Calculated properties

Hf2ZrTiN4 (space group I-4m2) was studied in r²SCAN, where its formation energy from the elements equals -1.89 eV/atom.